First-principles data

compound  symmetry  case  method  remark  result
bare a-InGaZnO4  -  C atom (bonded to 3 H and C; 2.1 Å above the adsorbate-free surface's top heavy atom) of intact adsorbed InEt3, coverage 0.86 per nm²  r2SCAN ΔSCF on r2SCAN+rVV10 geometries  its lab check passed, but had no case like this; one small patch, and a learned potential made the glass; at best metastable, as a reacted form is lower  C 1s BE (vs. E_vac of the adsorbate-free surface, one-point calibration to experiment) 290.04 eV
SiO2(101) surface (α-cristobalite) bearing 4.9 OH/nm² as single silanols  -  reaction O-Zr(NMe2)3* + NH3 → O-Zr(NH2)(NMe2)2* + HNMe2 (co-reactant's ligand exchange; following O-H* + Zr(NMe2)4 → O-Zr(NMe2)3* + HNMe2; the grafted Zr is bonded to one O and one OH of the surface), 1.63 nm² cell  r2SCAN+rVV10  -  R(H-N) in the transition-state geometry, new bond 1.30 Å; R(Zr-N) in the transition-state geometry, new bond 2.26 Å; TS bond length of the N–H bond that is cleaved 1.36 Å; TS bond length of the Zr–N bond that is cleaved 2.26 Å; lower bound on the imaginary mode frequency at the first-order saddle point 1342 cm⁻¹
the gas-phase dissociative ionization e⁻ + RuOF2 → RuOF⁺ + F + 2 e⁻  -  -  CCSD(T)//ωB97X-D3(BJ)  not checked against measurements; some of this molecule's thresholds have a large triples correction  thermodynamic energy threshold E_thr at 0 K 13.32 eV
bare Ru(0001)  -  ordered monolayer of the phosphonic acid C12H11O3P (R-PO(OH)2 → RPO3H* + ½ H2, R = biphenyl-4-yl)  BEEF-vdW on rev-vdW-DF2 geometries  this kind of calculation missed its lab check  grafting density giving the lowest per-molecule energy (of 3.17, 3.97 and 4.54) 3.17 molecules/nm²
bare Si(100), with buckled dimers (p(2×2))  -  surface Si atom (bonded to 4 Si, and to Zr of the adsorbate; 1.5 Å below the adsorbate-free surface's top heavy atom) beside reacted ZrCl4 (split into Cl2Zr (on Si) and 2 × Cl (on Si)), coverage 0.85 per nm²  PBEsol ΔSCF on r2SCAN+rVV10 geometries  its lab check passed, but had no case like this; other products may be lower  Si 2p3/2 BE (vs. E_vac of the adsorbate-free surface, one-point calibration to experiment) 104.37 eV; XPS chemical shift of Si 2p3/2 from the substrate component 0.03 eV
monoclinic HfO2  P21/c  Mo on Hf's site, charge -3, spin 1/2, about C1 symmetry, nucleus: Mo with 5 O at 2.04 to 2.27 Å and 1 Hf at 2.74 Å, part of the defect and with the most spin  r2SCAN on HSE06 geometries  transition-metal guests' couplings missed their lab check; this charge is never the stable one; the orbital term is left out, and may be large  isotropic ⁹⁵Mo hyperfine coupling a 106 MHz; axial ⁹⁵Mo hyperfine coupling b (A∥ = a + 2b) 21.1 MHz